Calculated properties

When the reaction O-H* + HfCl4 → O-HfCl3* + HCl at a full inhibitor layer of ethanol (bound by EtOH + OH* → C2H5O* + H2O; 5.4 per nm²) on amorphous Al₂O₃ with 7.2 OH/nm² (10 Pa gas pressure, 1.11 nm² cell) is calculated with transition-state theory on r²SCAN+rVV10 (remark: not checked against measurements; one patch of a glass that a learned potential made; the slab has a lower form; with estimated vibrations), the log10 of the prefactor of the reaction from the adsorbed state in s⁻¹ at 250 °C is 13.1 and the common logarithm of the forward reaction rate coefficient (per second, from the adsorbed state) at 250 °C is 3.6.
When the reaction [C2H6N]* + Hf(MeCp)2Me(OMe) → Me* + [C2H6N]Hf(MeCp)2(OMe) (Hf(MeCp)2Me(OMe) = methoxo(methyl)bis(methylcyclopentadienyl)hafnium) at a full inhibitor layer of bis(dimethylamino)dimethylsilane (bound by SiMe2(NMe2)2 → SiC4H12N* + C2H6N*; 1.3 per nm²) on clean (110) facet of W (10 Pa gas pressure, 1.48 nm² cell) is calculated with transition-state theory on optB88-vdW//r²SCAN+rVV10 (remark: not checked against measurements; from a constrained structure, not a true saddle; with estimated vibrations), the common logarithm of the forward reaction rate coefficient (per second, from the adsorbed state) at 250 °C is -13.4.
When La-substituted wurtzite AlN (8.33% of all cation sites) with substitution limited to every second c-plane cation layer (variable-cell relaxation to zero stress, Al₄₄La₄N₄₈ supercell, single-domain state) is calculated with r²SCAN+rVV10 (remark: not checked against measurements), the elastic stiffness coefficient c11 (Voigt notation) is 339 GPa, the elastic stiffness coefficient c12 (Voigt notation) is 134 GPa, the elastic stiffness coefficient c13 (Voigt notation) is 103 GPa, the elastic stiffness coefficient c33 (Voigt notation) is 362 GPa and the elastic stiffness coefficient c44 (Voigt notation) is 94 GPa.
We ran harmonic transition-state theory on optB88-vdW//rev-vdW-DF2 on the reaction HCO* → CO* + H* on Rh(211) (remark: the same calculation in rev-vdW-DF2 missed its lab check on barriers) and found that its log10 of the forward rate constant in s⁻¹ at 200 °C is 12.9, its log10 of the forward rate constant in s⁻¹ at 300 °C is 13.0, its log10 of the forward rate constant in s⁻¹ at 400 °C is 13.1 and its log10 of the site-normalized backward rate constant in s⁻¹ at unit coverages, 300 °C is 2.0.
We ran optB88-vdW//rev-vdW-DF2 on the reaction of gaseous TaCl₅ with 13/2 SiHCl₃(g) to give solid TaSi₂, 9/2 SiCl₄(g) and 13/2 HCl(g) (remark: this method missed its lab check, putting depositions too far uphill) and found that its reaction energy from total electronic energies is 4.49 eV, its ΔG at 200 °C with each gas at 1 bar is 2.70 eV, its ΔG at 300 °C with each gas at 1 bar is 2.35 eV and its ΔG at 400 °C with each gas at 1 bar is 2.00 eV.
We ran ωB97M-V//PBE0-D3(BJ) on the gas-phase reaction Hf(nPr)(NMe2)3 → HfH(NMe2)3 + propene (remark: not checked against measurements) and found that its Δ‡H at 298 K (one step) is 137.1 kJ mol⁻¹, its ΔG^‡ for one step at 298 K, 1 bar is 139 kJ mol⁻¹, its ΔG^‡ for one step at 500 K, 1 bar is 140 kJ mol⁻¹ and its ΔG^‡ for one step at 700 K, 1 bar is 141 kJ mol⁻¹.
When an O atom (bonded to 2 In and 2 Zn at 1.92 to 2.17 Å) in amorphous In-Zn-O with In:Zn = 1:3 (sample 2, generated by quenching, no defect introduced) is calculated with LAK on r²SCAN geometries (remark: such values missed their lab check; a learned potential made the glass), the nuclear quadrupole coupling constant C_Q of ¹⁷O is -1.95 MHz.
We ran PW6B95-D3(BJ)//ωB97X-D3(BJ) on the gas-phase reaction MoF6 + cyclo[NHSiH2NHSiH2] → Mo(NHSiH2NHSiH2F)F5 (second reactant: a molecular model of a silazane ring of two Si; surface modeled: silicon nitride) (remark: not checked against measurements; a structure keeps a stray imaginary mode) and found that its enthalpy barrier at 298 K with respect to the free reactants on the singlet potential energy surface is -25.2 kJ mol⁻¹.
When O interstitial at the 90° Shockley partial dislocation in Si (Fd-3m) (Burgers vector 1/6⟨112⟩, line along ⟨110⟩, glide plane (111), core structure: glide set, with the double-period reconstruction, one defect per 15.4 Å of line) is calculated with DFT (r2SCAN) (remark: this method missed its lab check; may be wrong, to judge by measurements), the Eb to the dislocation (q = 0, Eb > 0 attractive) is 1.06 eV.
When [Zn(C₂H₈N₂)(OH)(H₂O)₂]⁺(aq) (distorted trigonal bipyramidal, singlet, ligand bound by 2 amine N; ligand, in any protonation state: ethylenediamine) is calculated with ωB97M-V/SMD//B3LYP-D4 with no outer waters, the orbital energy of the HOMO is -10.001 eV, the LUMO energy (may be a diffuse state) is 0.605 eV, the ΔG_solv (implicit solvent) is -322.3 kJ mol⁻¹ and the electric dipole moment with respect to the center of mass is 7.43 D.
We ran DFT (r2SCAN) on B trapped at a vacancy of Rh in RhSi (Pnma) (B next to 3 Si and 2 Rh) and found that its ħω_min of the three B normal modes (frozen host) is 28 meV, its B LVM energy (middle of 3 modes, fixed host) is 73 meV and its vibrational quantum hν of B in a rigid host (stiffest of three modes) is 82 meV.
When a parallel bilayer of BN in Ab Ab stacking (at +1% biaxial strain, sites lettered from the bottom, anions in capitals) is calculated with HSE06-D3(BJ) on r²SCAN+rVV10 geometries (remark: not checked against measurements; sensitive to the layer spacing, which this method didn't relax), the energy relative to Ab Bc stacking is 22.48 meV per unit cell.
We ran transition-state theory on optB88-vdW//r²SCAN+rVV10 on the reaction O-H* + Ru(EtCp)(NC4H4) → O-Ru(EtCp)* + pyrrole (Ru(EtCp)(NC4H4) = (ethylcyclopentadienyl)(pyrrolyl)ruthenium) at a full inhibitor layer of bis(dimethylamino)dimethylsilane (bound by SiMe2(NMe2)2 + H* → SiC4H12N* + C2H7N; 0.7 per nm²) on methylated amorphous SiO₂ with 2.8 Si-CH₃/nm² and 1.4 OH/nm² (model of SiOCH) (10 Pa gas pressure, 1.45 nm² cell) (remark: not checked against measurements; from a constrained structure, not a true saddle; one patch of a glass that a learned potential made; the slab may have a lower form; the true top may be higher; with estimated vibrations) and found that its activation energy of the reaction from the adsorbed state, from the local Arrhenius slope at 250 °C is 1.10 eV, its common logarithm of the forward reaction rate coefficient (per second, from the adsorbed state) at 250 °C is 1.2, its base-10 logarithm of the reverse rate coefficient in s⁻¹ at 250 °C is 11.3 and its log10 of the reaction probability at 250 °C is -10.4.
When Co(CO)2(NO) adsorbed on Co(0001) is calculated with rev-vdW-DF2 (remark: this method missed its lab check; some starts fell apart, so it may be short-lived), the formation energy relative to Co(s), CH₄(g), H₂O(g), NH₃(g) and H₂(g) is 4.65 eV.
We ran CCSD(T)//ωB97X-D3(BJ) on dissociative ionization of gas-phase InBr₃ by electron impact to give InBr₂⁺ + Br + 2e⁻ (remark: not checked against measurements) and found that its thermodynamic threshold (T = 0 K) is 10.96 eV.
When a C atom (bonded to 4 Si at 1.88 to 1.98 Å; 2.0 Å from the defect's centre; 1.3 Å into the 4H-SiC from the interface at the Si face (0001) of 4H-SiC) at a Si dangling bond (backed by three C) (charge -1; 0.5 Å into the 4H-SiC from the interface at the Si face (0001) of 4H-SiC) in a stack of atomistic model 2 of SiO₂ on the basal planes of 4H-SiC is calculated with PBEsol ΔSCF on HSE06 geometries (remark: atoms' shifts narrowly missed their lab check; one small model of the interface), the C 1s binding energy shift with respect to the same atom without the defect is -0.75 eV, the initial-state C 1s binding energy shift relative to the same atom in the defect-free structure is -0.61 eV and the final-state relaxation contribution to the C 1s BE shift vs. the same atom with no defect is -0.14 eV.
We ran ωB97X-D3(BJ) on gaseous AsO2(OH)⁺ (doublet, cation of: hydroxodioxoarsenic) and found that its shortest As–O bond length (central atom to ligand) is 1.575 Å, its longest center-to-ligand As–O distance is 1.720 Å, its smallest angle subtended at arsenic by two bonded oxygen atoms is 102 deg and its largest ∠O–As–O is 132 deg.
We ran DFT (r2SCAN) on heavily Ge-doped 4H-SiC (P6_3mc) with 2.08% substitution on the C sublattice (1.0×10²¹ cm⁻³) (uncharged dopants in a regular array, each on a quasi-cubic site next to 4 silicon atoms, r2SCAN lattice as before doping, 3m symmetry at the dopant, SOC ignored) (remark: not checked against measurements; another form is close in energy, and other methods may prefer it) and found that its number of itinerant carriers in the host bands per dopant is 0.00.
We ran DFT (r2SCAN) on an O atom (neighbours Ga at 1.87 Å (which has 4 O), Zn at 1.97 Å (3 O), In at 2.17 Å (5 O), Zn at 2.34 Å (3 O); 2.69 Å from the defect) at interstitial H (charge -1; as H on metal; nearest metals Zn at 1.6 Å, Zn at 1.8 Å, Zn at 3.3 Å, Ga at 3.4 Å and Ga at 3.7 Å) in amorphous InGaZnO₄ with a low mass density of 5.24 g cm⁻³ (remark: such values missed their lab check; a learned potential made the glass; usually not the lowest form at this charge; the sign means little, as η is near 1) and found that its nuclear quadrupole coupling constant C_Q of ¹⁷O is 2.44 MHz and its electric-field-gradient (EFG) asymmetry η is 0.93.
We ran CCSD(T)//ωB97X-D3(BJ) on gaseous Te(OH)(OiPr) (name: hydroxo(isopropoxo)tellurium) (remark: not checked against measurements) and found that its first vertical ionization energy is 8.27 eV, its adiabatic ionisation energy is 7.95 eV, its adiabatic electron affinity EA_ad is 1.07 eV and its VDE of the anion is 2.72 eV.
When one oxygen atom captured by a single vacancy in Ni (Fm-3m) (FM order, vacancy fraction at its equilibrium value, P_O₂ = 1 bar, formation of compound phases not considered) is calculated with r²SCAN on rescaled RPBE geometries (remark: not checked against measurements; this functional tends to overestimate metals' moments), the log10 of the equilibrium concentration of dissolved O in atoms per host atom at 100 °C is -12.7, the log10 of the equilibrium concentration of dissolved O in atoms per host atom at 400 °C is -8.6 and the log10 of the equilibrium concentration of dissolved O in atoms per host atom at 800 °C is -6.6.
We ran ωB97M-V//ωB97X-D3(BJ) on the AsOBr₂⁻ + Br dissociation channel of isolated AsOBr₃⁻ (remark: not checked against measurements) and found that its dissociation energy at 0 K is 1.01 eV.
We ran ωB97M-V/SMD//B3LYP-D4 with 12 explicit outer waters plus a DLPNO-CCSD(T) correction found without them on the ligand exchange [TiO(OH)₄]²⁻ + C₃H₄O₄ → [TiO(C₃H₂O₄)(OH)₂]²⁻ + 2 H₂O in water (ligand, in any protonation state: malonate) (remark: not checked against measurements, and ωB97M-V/SMD's mean absolute error on binding constants is 1.8 log units) and found that its logarithm of the equilibrium constant (log_10 K) at 25 °C is 15.4.
We ran RPBE ΔSCF on r²SCAN+rVV10 geometries on a Ru atom (bonded to 4 O, and to N of the surface) of intact adsorbed RuO4 on pristine TiN (100) facet (coverage = 0.86/nm2) (remark: its lab check passed, but had no case like this; partly dissociated, with a bond stretched by over 18%; its calibration, in a metal, may not carry over; less sure for a transition metal in a compound) and found that its ruthenium 3d5/2 electron binding energy below the Fermi level after calibration against a single experimental peak is 280.40 eV.